Computed values

Within ωB97X-D3(BJ), an intermediate in the mechanism of Ir(SiHCl2)Cl2 + HCl formation from IrCl3 + SiH2Cl2 by vapor-phase silylation (triplet, whose only reacting bonds are the old Ir-Cl and the new Ir-Si) is found to have an iridium–chlorine distance for the bond that the reaction cleaves of 2.24 Å, a MBO(Ir–Cl) for the bond broken during the reaction of 1.00, a hydrogen–silicon distance for the bond that the reaction cleaves of 2.14 Å, a MBO(H–Si) for the bond broken during the reaction of 0.17, a distance between the Ir and Si atoms that become bonded in the reaction of 2.35 Å and an iridium-silicon bond order from Mayer analysis for the bond that the reaction forms of 0.83.

Within r²SCAN+rVV10, TaCl$_5$/AlN(10$\bar{1}$0), clean surface (coverage 1.08 per nm², intact) (remark: partly dissociated, with a bond stretched by over 18%; at best metastable, as a reacted form is lower in r2SCAN+rVV10) is found to have a shortest Cl_ads–Al_surf bond distance of 2.21 Å, a shortest Ta_ads–N_surf bond distance of 2.05 Å and a largest Δd(Ta-Cl) on adsorption of 0.413 Å.

Within LAK ΔSCF on r²SCAN geometries, an O atom (neighbours Zn at 1.88 Å (which has 4 O), Ga at 1.89 Å (5 O), Ga at 1.96 Å (5 O); 2.8 Å from the defect) at interstitial H (charge -1; as H on metal; nearest metals Zn at 1.6 Å, In at 1.9 Å, Zn at 2.5 Å, Ga at 3.5 Å and Ga at 3.5 Å) in amorphous InGaZnO4 (remark: not checked against measurements; a learned potential made the glass; usually not the lowest form at this charge; without the cell's charged background, about 0.2 eV higher per unit of positive charge) is found to have an O 1s core-level binding energy shift relative to the O average in the defect-free film of -0.38 eV.

Within DD-r²SCAN, an Au substitutional (AuC) in cubic diamond (C) (net spin 3 μB at charge 0 and 2 μB at charge -1) (remark: such values missed their lab check) is found to have an emission bandwidth at 0 K for hole capture by a center of charge -1 of 0.19 eV.

Vacancy-mediated migration of Cd in cubic ZrC (space group Fm$\bar{3}$m) (on C's site, paired with a vacancy of C) was studied in PBEsol on r²SCAN geometries (remark: not checked against measurements; activation energies built on it missed their lab check), where its migration energy for three-dimensional diffusion equals 3.27 eV and its energy of the highest solute–vacancy exchange transition state above the lowest-energy solute–vacancy pair equals 2.15 eV.

a shorted metal-ferroelectric-metal structure of Pca2_1 Hf$_{0.5}$Zr$_{0.5}$O$_2$(001) with W(110) as top and bottom electrodes (8 cation planes thick, ordered alloy, bcc W strained to fit the film, abrupt single-domain model, polarization counted from cubic fluorite, with Sc in place of all the outermost cations and 1/2 O removed for each outermost cation at its top interface, polarized toward the top interface) was studied in LDA on r²SCAN+rVV10 geometries (remark: the same calculation in HSE06 missed its lab check; the film became distorted at an interface), where its electron injection barrier at the electrode from which the polarization points away equals 1.11 eV, its electron injection barrier at the electrode to which the polarization points equals 0.59 eV, its hole injection barrier at the electrode from which the polarization points away equals 2.86 eV and its hole barrier height for polarization directed toward the interface equals 3.39 eV.

Within optB88-vdW on rev-vdW-DF2 geometries, an ordered monolayer of the carboxylic acid C3H6O2 (R-COOH → RCOO* + ½ H2, R = ethyl) on pristine (111) facet of Ir (4.49 molecules per nm², 2 per cell) (remark: this kind of calculation missed its lab check; such changes were mostly too negative; noisy by about 0.05 eV) is found to have a Φ$_{coated}$ − Φ$_{uncoated}$ of -2.10 eV.

Within r2SCAN, the (001) facet of orthorhombic NiGe (space group Pnma) (MnP-type structure, axes b < a < c, 17.4 Å slab, relaxed in the 1×1 cell, cut between atomic planes 1.00 Å apart, with Ge outermost on both sides, for the Ge atom 1.75 Å below the outermost atom) is found to have an outward displacement from the ideal bulk position of 0.11 Å, a magnitude of the lateral shift from the unrelaxed bulk position of 0.03 Å, a Bader effective charge Q of 0.13 e and a closest Ge-Ni contact of 2.335 Å.

An O atom (of a hydroxyl; neighbours In at 2.12 Å (which has 6 O), In at 2.25 Å (5 O), In at 2.61 Å (6 O); H at 0.978 Å; 0.98 Å from the defect) at an O vacancy holding two H (charge +2; as one H on metal and a hydroxyl; the missing O was bonded to 1 In and 2 Ga; nearest metals Ga at 1.9 Å, Ga at 2.2 Å, In at 2.8 Å, In at 3.4 Å and In at 3.5 Å) in amorphous mixed oxide of indium, gallium and zinc in the atomic proportions 3:1:1 was studied in LAK ΔSCF on r²SCAN geometries (remark: a learned potential made the glass; without the cell's charged background, about 0.2 eV higher per unit of positive charge), where its O 1s core-level binding energy shift relative to the O average in the defect-free film equals 1.39 eV.

Within r²SCAN on HSE06 geometries, Fe on Hf's site in HfSiO4 (space group I41/amd) (charge -1, spin 5/2, about D2d symmetry, nucleus: Fe with 8 O at 2.07 to 2.32 Å, part of the defect and with the most spin) is found to have an atomic spin population (Voronoi partitioning) of 4.255 electrons.

Within r2SCAN, a substitutional Cu impurity at the C site (CuC) in 3C-SiC (space group F$\bar{4}$3m) (neutral, 3 unpaired electrons) is found to have an off-center displacement of Cu of 0.00 Å.

Within PBEsol, Lu-doped polar orthorhombic HfO$_2$ (Pca2₁) with Lu on 6.25% of cation sites and charge-compensating vacancies on 1.56% of O sites ((111) film at 0% biaxial strain, one quasi-random Hf30Lu2O63 cell) (remark: not checked against measurements) is found to have a unit-cell parameter a of 5.232 Å, a b of 5.028 Å and a lattice constant c of 5.073 Å.

the reaction vtms* → Si(CH3)2(CHCH2)* + CH3* on Al/Cu-terminated θ-CuAl2(101) (vtms: vinyltrimethylsilane, SiC5H12) was studied in optB88-vdW//rev-vdW-DF2 (remark: the same calculation in rev-vdW-DF2 missed its lab check), where its transition-state energy relative to the adsorbed reactant equals 1.55 eV and its apparent activation barrier, referenced to the gas-phase reactant equals 0.57 eV.

The complex formed by a substitutional S impurity at the O site and an O-site vacancy (SO–VO) in beta-Ga$_2$O$_3$ (on the O site with 3 Ga neighbours at a mean 1.91 Å and the O site with 3 Ga neighbours at a mean 1.91 Å, net spin 1 μB at charge +1 and 0 μB at charge 0, in a metastable form at charge 0) was studied in DD-r²SCAN + one-dimensional multiphonon theory with HSE06 coupling (remark: one charge is never the lowest (negative U); one vibration describes it poorly; near or past the s-wave limit, so it only shows fast capture; such values missed their lab check badly, and real capture can be far faster), where its electron capture cross section by direct multiphonon emission at 300 K for the defect in charge state +1 equals 7.4e-13 cm².

Within r²SCAN+rVV10, a ZrSSe-on-SnSe$_2$ heterobilayer at a fractional upper-layer shift of 1/6 of the long unit-cell diagonal from the AbC CbA registry, ZrSSe ordered Se-Zr-S bottom to top (sites lettered from the bottom, anions in capitals, strained to a common lattice, AbC AcB is at 1/3) (remark: not checked against measurements) is found to have an E − E(AbC AcB) of 38.98 meV per unit cell, an interlayer distance between facing atomic planes of 3.503 Å and a potential step (top vacuum minus bottom vacuum) of 31.5 mV.

The reaction Br(surface) + 1/2 F2(g) → F(surface) + 1/2 Br2(g) on Si(100)-(2×1):Br (one Br on each dimer atom) with 1.7 Br per nm² replaced by F (1.18 nm² cell) was studied in RPBE//r²SCAN+rVV10 (remark: r2SCAN+rVV10 missed its lab check on metals), where its mean energy change of the reaction on going from zero to this coverage equals -2.60 eV.

Within r2SCAN, interstitial H in amorphous In-Si oxide (In:Si = 14:1) (remark: a learned potential made the glass; not checked against measurements; the RPA puts such levels lower in energy) is found to have a standard deviation of ε(+1/-1) across sites (hydride only for q = -1) of 0.14 eV.

the aqueous cleavage of the Si-O bond of Si(CH3)2F-OSiH3 (a cluster model of a low-k organosilicate) by water (3 further explicit waters, in pure water, associative path) was studied in r²SCAN-D4/SMD//B3LYP-D4 (remark: this method missed its lab check; no saddle was found, so a constrained structure stands in for it; in ωB97M-V/SMD it lies below a neighboring minimum, so is no barrier from that side), where its G$_{rel}$ of the 1st TS (forming Si–O bond, 25 °C, zero at separated reactants) equals 83.2 kJ/mol.

B on N's site next to B on N's site in h-BN (space group P63/mmc) (at the measured lattice, charge 0, atom: B with 2 N at 1.45 to 1.48 Å and 1 B at 1.76 Å, bonded to the defect's own B) was studied in r²SCAN ΔSCF (remark: such values missed their lab check, which had only other elements), where its ΔE$_B$(B 1s) relative to the perfect crystal equals -0.28 eV, its B 1s initial-state CLS vs. defect-free bulk equals 0.42 eV and its final-state term of the B 1s CLS (referenced to the defect-free bulk) equals -0.70 eV.

In on Hf's site next to Nb on Hf's site in monoclinic HfO2 (space group P21/c) (net spin 0 μB at charge 0 and 1 μB at charge -1) was studied in HSE06 (remark: the host also self-traps holes; such energies were too low in their lab check), where its vertical PL energy, valence band hole captured by the defect at q = -1 equals 3.09 eV and its vertical excitation energy from the VBM to the defect level, initial charge state 0 equals 4.94 eV.

peracetic acid oxidation of the Ge–Ge bond of the Ge model cluster Ge(OH)$_2$F–GeH$_3$ in water (3 further explicit waters, etchant at 1 mol/L, multistep oxidation) was studied in B3LYP-D4/C-PCM (remark: this method missed its lab check; ωB97M-V's barriers for Ge and SiGe are far above those from measured etch rates), where its free energy difference at 25 °C between the two points that fix the ωB97M-V barrier (upper minus lower) equals 91.1 kJ/mol.

the second transition state in the aqueous oxidation of the Si-Si bond of Si(SiH3)(OH)2-SiH3 (a cluster model of silicon) by HO2⁻ (6 further explicit waters, etchant at 1 mol/L, multistep oxidation; at this point: Si-O forms, Si-Si breaks, O-O breaks and H transfer) was studied in B3LYP-D4/C-PCM, where its distance between the central Si and the leaving Si equals 2.451 Å and its magnitude of the imaginary vibrational frequency equals 457 cm^-1.

Within HSE06, Ag on Ga's site in CuAu-I ordered InGaAs2 (space group P-4m2) (an ordered alloy, in its lowest form at each charge) (remark: the spin is unsure; it may have changed its form; not checked against measurements) is found to have a charge-state transition level (0/-1) referenced to the VBM under uniaxial stress along [100] of the tetragonal cell giving -1% strain of 0.089 eV.

Within HSE06 on r²SCAN geometries, an O atom (bonded to 3 Ga; 3.10 Å from the defect) at interstitial H (charge -1; as a hydroxyl; nearest metals Ga at 2.4 Å, Zn at 2.5 Å, Zn at 3.1 Å, Ga at 3.1 Å and Zn at 3.2 Å) in amorphous ternary oxide containing gallium and zinc in a mole ratio of 2 to 1 (remark: such values missed their lab check; a learned potential made the glass; it may ionize in a larger cell; metals trap two of the electrons) is found to have an oxygen-17 quadrupolar coupling C_Q of 7.04 MHz.

interstitial O near the interface of SiO2 on 4H-SiC(1-100) (0.1 Å into the amorphous SiO2 from interface 2, bonded to 3 Si at charge +2, bonded to 2 Si at charge -2) was studied in TASK (remark: one site in one model; includes a wider rearrangement of the stack; its rebonding leaves an atom further out short of a bond; the defect moves or rebonds away from this site; the same calculation in HSE06 missed its lab check), where its U_eff = E(q+1) + E(q−1) − 2E(q) at q = 0 equals 1.54 eV.

Within r2SCAN, a Ga atom (bonded to 4 O; 3.14 Å from the defect) at an O vacancy holding one H (charge +1; as H on metal; the missing O was bonded to 2 In and 1 Ga; nearest metals Ga at 1.9 Å, In at 2.7 Å, Ga at 3.0 Å, Ga at 3.2 Å and In at 3.2 Å) in amorphous ternary oxide containing indium and gallium in a mole ratio of 1 to 2 (remark: not checked against measurements; a learned potential made the glass; without the cell's charged background, about 0.2 eV higher per unit of positive charge; with the core hole its sign may differ) is found to have a Ga 1s binding energy shift in the initial-state approximation, relative to the Ga mean in the pristine film of 0.31 eV and an initial-state ΔBE(Ga 1s) vs. the same atom without the defect of -0.04 eV.

Within BEEF-vdW on rev-vdW-DF2 geometries, an ordered monolayer of the amine C10H6F17N (R-NH2 → RNH2*, R = 1H,1H,2H,2H-perfluorodecyl) on unmodified TiN (100) surface (3.74 molecules per nm², 2 per cell) (remark: this kind of calculation missed its lab check; such changes were mostly too negative) is found to have a Φ$_{coated}$ − Φ$_{uncoated}$ of -0.09 eV.

The complex formed by a substitutional Ge impurity at the Al site and a substitutional Zn impurity at the Al site (GeAl–ZnAl) in α-Al$_2$O$_3$ (space group R$\bar{3}$c) (charge -1, spin 1/2, about C3 symmetry, nucleus: Al with 6 O at 1.83 to 1.99 Å, 2.82 Å from the atom with the most spin, mean of 3 alike) was studied in r²SCAN on HSE06 geometries (remark: this charge is never the stable one), where its ²⁷Al nuclear quadrupole coupling constant (NQCC) equals 2.98 MHz and its atomic spin population (Voronoi partitioning) equals -0.001 electrons.

Within transition-state theory on HSE06-D3(BJ)//r²SCAN+rVV10 with a CCSD(T) cluster correction, the etch step (*NH)(*O)2SiF + HCl(g) → (*NH)(*O)SiClF + *OH (HCl breaking the Si-O back bond; NH in place of one of the site's O neighbours) on (101) surface of α-cristobalite SiO$_2$ with a single-silanol density of 4.9 nm⁻² (1.63 nm² cell) (remark: r2SCAN+rVV10 missed its lab check on barriers) is found to have a log10(r/s⁻¹) for barrier crossing per vacant site from the gas at 1 Torr and 25 °C of -22.4, a log10(r/s⁻¹) for barrier crossing per vacant site from the gas at 1 Torr and 250 °C of -11.8, a log10(r/s⁻¹) for barrier crossing per vacant site from the gas at 1 Torr and 600 °C of -6.1, a log10 of the rate constant in s⁻¹ for reaction from the adsorbed state at 25 °C of -17.7, a log10 of the rate constant in s⁻¹ for reaction from the adsorbed state at 250 °C of -4.9 and a log10 of the rate constant in s⁻¹ for reaction from the adsorbed state at 600 °C of 1.9.

Within r²SCAN on r²SCAN+rVV10 geometries, the adsorbed product of the step CoCp(CO)2 → Co(C5H5)(CO)* + CO* on pristine palladium (111) substrate (coverage 0.95 per nm²) (remark: may be in another magnetic state; the product may have lower forms) is found to have a work function with the adsorbate present of 4.65 eV.

A substitutional Cr impurity at the Mg site (CrMg) in B1 MgO (charge +1, spin 3/2, about Oh symmetry) was studied in r²SCAN on HSE06 geometries, where its N↑ − N↓ summed over all Cr atoms equals 2.80 electrons, its N↑ − N↓ summed over all Mg atoms equals 0.01 electrons and its N↑ − N↓ summed over all O atoms equals 0.18 electrons.

Within PBEsol, tetragonal VAl$_3$ (space group I4/mmm) (D022 structure, in shear on (010) along [100], other stresses relaxed) is found to have a true shear stress τ at γ = 21% of 22.8 GPa, a true shear stress τ at γ = 24.5% of 23.5 GPa and a true shear stress τ at γ = 28% of 23.0 GPa.